Computed values

Calculations on a freestanding (100)-oriented tetragonal Hf₀.₅Zr₀.₅O₂ (P42/nmc) thin film with a thickness of 8 cation layers (indexing basis (a, b, c) = (3.6, 3.6, 5.2) Å, interleaved Hf and Zr planes, ε∥ = +1.5% (biaxial), both faces bare) with one-shot HSE06 on r2SCAN+rVV10 orbitals and geometries (remark: not checked against measurements; the film left that phase as it relaxed, and what it became depends on the search; the k-mesh can miss a band edge) yield an E_vac − E_VBM averaged over both surfaces of 6.83 eV, an electron affinity averaged over both surfaces of 1.50 eV and a theoretical band gap (counting any surface states) of 5.3 eV.
With one-shot HSE06 on r2SCAN+rVV10 orbitals and geometries, we obtain for a free-standing (010) slab of monoclinic (P21/c) HfO₂ with 8 cation layers (clean surface) (remark: not checked against measurements; the k-mesh can miss a band edge) an E_vac − E_VBM averaged over both surfaces of 9.04 eV, an electron affinity averaged over both surfaces of 3.49 eV and a theoretical band gap (counting any surface states) of 5.5 eV.
With r2SCAN+rVV10, we obtain for a free-standing (101) film of 3 cation layers cut from tetragonal (P42/nmc) ZrO2 (indexed on a 3.6 × 3.6 × 5.2 Å cell, with 4 × (O replaced by 2 F) on each face per 45 Å² cell) (remark: the same calculation in HSE06 missed its lab check; it may have no barrier to the lower form; only metastable; the k-mesh can miss a band edge) an ionization energy from the bulk VBM averaged over both surfaces of 10.29 eV.
Calculations on a free-standing (100) film of 8 cation layers cut from body-centred tetragonal (P42/mnm) AlN (bare slab, Miller indices for a 5.3 × 5.3 × 3.1 Å cell) with one-shot HSE06 on r2SCAN+rVV10 orbitals and geometries (remark: not checked against measurements; the k-mesh can miss a band edge) yield an E_vac − E_VBM averaged over both surfaces of 6.43 eV, an electron affinity averaged over both surfaces of 1.95 eV and a theoretical band gap (counting any surface states) of 4.5 eV.